First-principles data

Formula	Space group	Theory	Remark	CBM effective mass [m₀]
Al2H2FBr3	P3m1	DFT-LDA	doubtful	0.65